DFT results

r²SCAN+rVV10 run on La2RhSn4 (Amm2) finished: ΔHf = -0.82 eV/atom
r²SCAN+rVV10 run on Cs2CuAuBr6 (I4/mmm) (remark: doubtful: it includes the strain energy of another functional's geometry) finished: ΔHf = -1.24 eV/atom